Compound & System & Method & Remark & Thermochemical threshold at 0 K [eV] \\
\hline
gas-phase ion-pair formation e⁻ + GeH2(NCMe) → GeH2⁻ + MeCN⁺ + e⁻ & NCMe: acetonitrile & r2SCAN-D4//ωB97X-D3(BJ) & not checked against measurements & 11.20 \\
reaction MoOCl(g) + e⁻ → MoO⁻(g) + Cl(g) & - & PBE0-D3(BJ)//ωB97X-D3(BJ) & not checked against measurements; a ground state's spin is unsure & 3.74 \\
the gas-phase dissociative electron attachment e⁻ + Sn(allyl)Me3 → Sn(allyl)Me2 + CH3⁻ & - & PBE0-D3(BJ)//ωB97X-D3(BJ) & not checked against measurements & 2.91 \\
reaction SF₄(g) + e⁻ → SF₃⁻(g) + F(g) & - & ωB97M-V//ωB97X-D3(BJ) & not checked against measurements & 1.12 \\
the gas-phase dissociative electron attachment e⁻ + GeHFCl → GeFCl + H⁻ & - & PBE0-D3(BJ)//ωB97X-D3(BJ) & not checked against measurements & 0.59 \\
dissociative electron ionisation of an isolated InH₂(AsH₃) molecule into InH₂⁺, neutral AsH₃ and 2 outgoing electrons & - & r2SCAN-D4//ωB97X-D3(BJ) & not checked against measurements & 7.09 \\
gas-phase dissociative ionization e⁻ + AlBr3(thf) → AlBr3 + THF⁺ + 2 e⁻ & thf: tetrahydrofuran & B2GP-PLYP-D3(BJ)//ωB97X-D3(BJ) & not checked against measurements & 10.93 \\
gas-phase ion-pair formation e⁻ + BBr3(thf) → BBr2(thf)⁺ + Br⁻ + e⁻ & thf: tetrahydrofuran & r2SCAN-D4//ωB97X-D3(BJ) & not checked against measurements & 5.76 \\
gas-phase dissociative ionization e⁻ + RhCp(NCMe) → Rh(NCMe) + Cp⁺ + 2 e⁻ & NCMe: acetonitrile & ωB97M-V//ωB97X-D3(BJ) & not checked against measurements & 11.33 \\
gas-phase ion-pair formation e⁻ + triaz → (CH3)2CHNNN⁻ + iPr⁺ + e⁻ & parent molecule: the neutral radical of the 1,3-diisopropyltriazenido ligand & B2GP-PLYP-D3(BJ)//ωB97X-D3(BJ) & not checked against measurements & 7.75 \\
gas-phase dissociative electron attachment e⁻ + Hdmae → NMe2⁻ + CH2CH2OH & parent molecule: 2-dimethylaminoethanol & CCSD(T)//ωB97X-D3(BJ) & not checked against measurements & 2.93 \\
the gas-phase dissociative ionization e⁻ + GeMe(OMe)3 → Ge(OMe)3⁺ + CH3 + 2 e⁻ & - & ωB97M-V//ωB97X-D3(BJ) & not checked against measurements & 10.54 \\